Within DFT (r2SCAN), an In atom (bonded to 5 O; to 6 O without the defect; 3.60 Å from the defect) at interstitial H (charge -1; as a hydroxyl; nearest metals Ga at 2.4 Å, Ga at 2.5 Å, Zn at 2.5 Å, Ga at 2.8 Å and In at 2.8 Å) in a-InGaZnO4 (cooling rate 3 K/ps) (remark: not checked against measurements; a learned potential made the glass; the structure isn't a minimum in HSE06; metals trap two of the electrons, and in HSE06 such forms are almost never as stable as charge +1; includes a lasting rearrangement of the glass; without the cell's charged background, about 0.2 eV higher per unit of positive charge; with the core hole its sign may differ) is found to have an initial-state In 1s binding-energy shift (relative to its element's mean in the defect-free film) of 0.45 eV and an initial-state In 1s binding-energy shift (relative to the same atom without the defect) of 0.64 eV.